Simulation summary

| Crystal | Space group | Functional | Result |
|---|---|---|---|
| KMnCl₃·2H₂O | P-1, No. 2 | r2SCAN+U | C45 2.0 GPa; C46 1.0 GPa; C56 0.6 GPa |
| Nb₄CaO₆ | P4/mmm, No. 123 | r²SCAN | C11 470 GPa; C12 103 GPa; C13 98.6 GPa; C33 311 GPa; C44 58.3 GPa; C66 112 GPa |
| VTi₃Se₆ | R-3, No. 148 | r²SCAN | C15 4.3 GPa |
| RbNbTeO6 | Imma | r²SCAN | C44 101 GPa; C55 101 GPa; C66 78.0 GPa |